Computed values

When the N–vacancy complex (NO–VO) in zirconium silicate (I4_1/amd, #141) (charge 0, spin 1/2, about Cs symmetry, nucleus: Zr with 1 N at 2.11 Å and 7 O at 2.14 to 2.34 Å, 3.55 Å from the atom with the most spin) is calculated with HSE06 hybrid DFT (remark: this charge is never the stable one; the isotropic part is numerically unsure by about 3 MHz; the isotropic part lacks core polarization), the ⁹¹Zr principal hyperfine coupling constant of smallest magnitude is -35.4 MHz, the ⁹¹Zr principal hyperfine coupling constant of intermediate magnitude is -35.7 MHz and the largest-magnitude principal value of the ⁹¹Zr hyperfine tensor is -48.1 MHz.